hydroxylated monoclinic HfO₂(1̄11) with terminal and bridging OH densities of 2.3 and 2.3 nm⁻² respectively, band of the O-H stretch of weakly hydrogen-bonded OH bonded to two Hf (one mode per cell) at the reacting site after the step OH* + aniline → NHPh* + H2O, in-plane cell area of 1.3 nm² | DFT (PBEsol) (remark: not checked against measurements; the product may have lower forms) | IIR per cell (E ⊥ surface) 47 km/mol